Simulation summary

Q: What does r2SCAN with HSE06 band edges give for CrB on β-Ga2O3(010) (remark: this method failed its lab check)?
A: The ΦBn is 0.51 eV and the ΦBp is 3.67 eV.

Task: estimate the r2SCAN with HSE06 band edges result for Zr2Ga on Si(110) (remark: this method failed its lab check).
Answer: ΦBn 0.29 eV and ΦBp 0.83 eV